Calculated properties

LAK on r²SCAN geometries predicts that Hf-doped GaN (P63mc, 6.25% of Ga sites substituted, 2.7×10²¹ cm⁻³) (periodic array of neutral dopants, at the undoped r2SCAN lattice, no spin-orbit coupling) (remark: not checked against measurements) has a mean energy of the second-lowest Hf d level in the conduction band (above the valence band edge) of 5.21 eV, a bottom of the second-lowest Hf d level in the conduction band (above the valence band edge) of 4.57 eV, a top of the second-lowest Hf d level in the conduction band (above the valence band edge) of 5.95 eV, a filling of the second-lowest Hf d level in the conduction band of 0.0 % and a share on Hf of the second-lowest Hf d level in the conduction band of 47 %.